Simulation summary

Bi2Ti2O7 in Fd-3m was studied in r2SCAN with the gap of HSE06, with independent particles, where its film extinction coefficient at 633 nm equals 0.00 and its n (film, λ = 633 nm) equals 2.70.
Ga2Cd3Si2As4S4 in P-4 was studied in r2SCAN with the gap of HSE06, with independent particles, where its film extinction coefficient at 633 nm equals 0.00 and its n (film, λ = 633 nm) equals 3.04.